Computed values

With r2SCAN, we obtain for CdZn<sub>2</sub>O<sub>3</sub> (space group Cc) a formation energy from the elements of -1.46 eV per atom.